Simulation summary

Task: estimate the r²SCAN on PBEsol geometries result for Co solute substituting for Ir at the 60° dislocation with Burgers vector 1/2⟨110⟩ in cubic iridium (space group Fm3̄m) (slip vector 1/2⟨110⟩ on (111), line sense along ⟨110⟩, one defect per 8.1 Å of dislocation length) (remark: this method missed its lab check in other metals; relaxed with another moment than this method's).
Answer: binding energy to the dislocation (positive if they attract) 0.37 eV

Q: What does HSE06-D3(BJ)//r²SCAN+rVV10 give for the reaction OH* + aniline → NHPh* + H2O on Si0.5Ge0.5(100), with OH on each dimer's Si and H on its Ge, on alternate sides of the row (1.22 nm² supercell) (remark: r2SCAN+rVV10 missed its lab check on barriers; one random arrangement of the alloy)?
A: The activation barrier (from the adsorbed state) is 1.54 eV and the transition-state energy (relative to the separated reactants) is 0.71 eV.

Q: What does DFT-HSE06 give for a peroxo defect of charge +2 arising from hole self-trapping in noncrystalline In-Ga oxide (In:Ga molar ratio 1:1) (on atoms within a few Å of an O site at the VBM, initially bonded to Ga (1.88 Å), In (2.06 Å) and In (2.08 Å)) (remark: a learned potential made the glass; not checked against measurements, and a related check on crystals missed; one site in one model)?
A: The transition level below conduction band (+2/0) is 1.69 eV and the transition level above valence band (+2/0) is 0.87 eV.

Q: What does r²SCAN+rVV10 give for polar Pca2₁ Hf₀.₅Zr₀.₅O₂ containing Er on 6.25% of cation sites together with compensating O-site vacancies on 1.56% of O sites ((111) growth plane, 0% biaxial strain, disorder represented by a single quasi-random Hf₁₅Zr₁₅Er₂O₆₃ supercell) (remark: not checked against measurements)?
A: The lattice constant a is 5.255 Å, the lattice constant b is 5.057 Å and the lattice constant c is 5.096 Å.

Q: What does RPBE//r²SCAN+rVV10 give for the reaction N(surface) + 3 HF(g) → 3 F(surface) + NH3(g) on rearranged form of bare β-Si3N4(0001), after replacing 2.7 N per nm² by 3 F each (1.50 nm² cell) (remark: not checked against measurements; a rebuilt layer, which a real surface needn't reach; its edge-sharing tetrahedra may be unusually reactive; this coverage is unstable against its neighbours, or a lower structure was missed)?
A: The mean reaction energy (from zero up to this coverage) is -6.42 eV and the mean reaction energy (from 2.0 per nm² up to this coverage) is -1.43 eV.

Q: What does one-shot HSE06 on r²SCAN+rVV10 orbitals and geometries give for a polar o-phase (Pca21) ZrO₂ (001) film with 6 layers of metal ions and vacuum on both sides (polar axis along c, 1×2 supercell, 1 O²⁻ transferred from the negative to the positive surface per 53 Å²) (remark: this method missed its lab check; the k-mesh can miss a band edge)?
A: The ionisation energy (from the bulk band edge, polarization's positive face) is 8.14 eV and the ionisation energy (from the bulk band edge, polarization's negative face) is 8.74 eV.

Task: estimate the vdW-DF2 result for GaEt3 adsorbed on bare Cu(111) (molecularly adsorbed at 1.14 per nm²) (remark: the same calculation in r2SCAN+rVV10 missed its lab check).
Answer: adsorption energy (negative if bound) -0.68 eV

Q: What does HSE06 on r²SCAN+rVV10 geometries give for Al,Ge-codoped polar orthorhombic (Pca2_1) ZrO₂ with Al on 6.25% and Ge on 3.12% of the cation sites and compensating vacancies on 1.56% of the O sites (stress-free, single Zr₂₉Al₂GeO₆₃ special quasirandom structure, lowest-barrier path found without constraints for polarization reversal in 32 formula units) (remark: not checked against measurements; the polar phase is strongly distorted; may be too low)?
A: The switching barrier is 87.7 meV per formula unit.